| Formula | Space group | Theory | Spin Hall conductivity (HSE06) [ħ/e S/cm] | HSE06 spin Hall conductivity with spin polarization parallel to the spin current [ħ/e S/cm] |
|---|---|---|---|---|
| Pt2Bi3Sb | R-3 | HSE06, intrinsic part, bands filled at 300 K | 379 | 169 |